First-principles data

Formula & Space group & Functional & Result \\
\hline
orthorhombic Ag$_{2}$Al$_{6}$AsP$_{3}$Te$_{4}$ & Fmm2 & PET-OMat-S (machine-learned potential) & VRH shear modulus G 23.26 GPa; Young's modulus E in the Hill approximation 61.34 GPa; Γ-point frequency of the computational cell's topmost phonon branch 399.8 1/cm; excess enthalpy over a mechanical mixture of P$\bar{4}$m2 AgAl$_{3}$As$_{2}$Te$_{2}$ and P$\bar{4}$m2 AgAl$_{3}$P$_{2}$Te$_{2}$ 0.773 meV per atom; Hill-averaged Poisson ratio 0.319; polycrystalline longitudinal sound velocity 4.557 km s⁻¹ \\
CoGaGe & Pnma & MACE-MPA-0 (machine-learned potential) & VRH shear modulus G 55.73 GPa; Young's modulus E in the Hill approximation 144.0 GPa; Hill-averaged Poisson ratio 0.292 \\